* YCuMo2O8 (P-1): r²SCAN (remark: doubtful: the cell's symmetry or starting geometry may have kept it from a lower structure) absorption edge at α = 10 μm⁻¹ 1.669 eV, reflectivity R(λ = 589 nm) 29.33 %, optical constant n at 589 nm 2.700, optical constant k at λ = 589 nm 1.261
* Au4SiGeO6 (P1): r²SCAN absorption edge at α = 10 μm⁻¹ 3.011 eV, reflectivity R(λ = 589 nm) 18.66 %, optical constant n at 589 nm 2.515, optical constant k at λ = 589 nm 0.107, optical constant n at 193 nm 1.936, optical constant k at λ = 193 nm 1.083
* Ag2ZnZrSe4 (Fmm2): SG4 absorption edge at α = 10 μm⁻¹ 2.029 eV, reflectivity R(λ = 589 nm) 37.55 %, optical constant n at 589 nm 4.049, optical constant k at λ = 589 nm 0.664, optical constant n at 193 nm 1.903, optical constant k at λ = 193 nm 1.491
* SrIn2S4 (I422): DD-r²SCANH absorption edge at α = 10 μm⁻¹ 4.541 eV, reflectivity R(λ = 589 nm) 15.16 %, optical constant n at 589 nm 2.275, optical constant k at λ = 589 nm 0.000, optical constant n at 193 nm 2.459, optical constant k at λ = 193 nm 1.368
* Mg2AgGaSe3S (Cm): r²SCAN absorption edge at α = 10 μm⁻¹ 3.115 eV, reflectivity R(λ = 589 nm) 19.91 %, optical constant n at 589 nm 2.611, optical constant k at λ = 589 nm 0.013, optical constant n at 193 nm 2.518, optical constant k at λ = 193 nm 1.541
* ZnAg2SiS4 (Fmm2): B1WC absorption edge at α = 10 μm⁻¹ 3.870 eV, reflectivity R(λ = 589 nm) 18.65 %, optical constant n at 589 nm 2.520, optical constant k at λ = 589 nm 0.001, optical constant n at 193 nm 2.544, optical constant k at λ = 193 nm 1.461
* ZrTi3O8 (Pm): GGA-PBEsol absorption edge at α = 10 μm⁻¹ 3.090 eV, reflectivity R(λ = 589 nm) 19.61 %, optical constant n at 589 nm 2.590, optical constant k at λ = 589 nm 0.000, optical constant n at 193 nm 2.297
* SnSO (P213): HSE absorption edge at α = 10 μm⁻¹ 2.425 eV, reflectivity R(λ = 589 nm) 26.27 %, optical constant n at 589 nm 3.060, optical constant n at 193 nm 3.045, optical constant k at λ = 193 nm 0.821
* Sn4Hg2S3Te3 (Pm): evGW0@r²SCAN absorption edge at α = 10 μm⁻¹ 1.456 eV, reflectivity R(λ = 589 nm) 50.96 %, optical constant n at 589 nm 4.299, optical constant k at λ = 589 nm 2.643, optical constant n at 193 nm 1.308, optical constant k at λ = 193 nm 1.761
* SiO2 (P1): revTPSS absorption edge at α = 10 μm⁻¹ 8.162 eV, reflectivity R(λ = 589 nm) 3.387 %, optical constant n at 589 nm 1.451, optical constant k at λ = 589 nm 0.000, optical constant n at 193 nm 1.586, optical constant k at λ = 193 nm 0.001; vs expt.: SiO2 (quartz, P3121): refractive index 1.553 (at 589.3 nm, 293 K)
* HgPH3 (P21/m): rVV10 absorption edge at α = 10 μm⁻¹ 2.545 eV, reflectivity R(λ = 589 nm) 21.08 %, optical constant n at 589 nm 2.698, optical constant k at λ = 589 nm 0.000, optical constant n at 193 nm 1.552, optical constant k at λ = 193 nm 0.806
* MgTe (Fm-3m): SCAN absorption edge at α = 10 μm⁻¹ 2.921 eV, reflectivity R(λ = 589 nm) 26.80 %, optical constant n at 589 nm 3.147, optical constant k at λ = 589 nm 0.000, optical constant n at 193 nm 1.559, optical constant k at λ = 193 nm 2.805
* K3AgH4 (Imm2): HSE absorption edge at α = 10 μm⁻¹ 3.618 eV, reflectivity R(λ = 589 nm) 9.554 %, optical constant n at 589 nm 1.895, optical constant k at λ = 589 nm 0.000, optical constant n at 193 nm 1.294, optical constant k at λ = 193 nm 0.850
* Ir4BiSb3Se4 (R3): HSE absorption edge at α = 10 μm⁻¹ 2.306 eV, reflectivity R(λ = 589 nm) 41.12 %, optical constant n at 589 nm 4.559, optical constant k at λ = 589 nm 0.268, optical constant n at 193 nm 1.983, optical constant k at λ = 193 nm 2.442
* SrZrO3 (Pnma): MS0 absorption edge at α = 10 μm⁻¹ 4.801 eV, reflectivity R(λ = 589 nm) 12.61 %, optical constant n at 589 nm 2.101, optical constant k at λ = 589 nm 0.000, optical constant n at 193 nm 2.425, optical constant k at λ = 193 nm 1.054
* PbTaNbV2O11 (R3m): DD-RSH-CAM absorption edge at α = 10 μm⁻¹ 5.650 eV, reflectivity R(λ = 589 nm) 11.74 %, optical constant n at 589 nm 2.042, optical constant k at λ = 589 nm 0.000, optical constant n at 193 nm 2.864, optical constant k at λ = 193 nm 0.907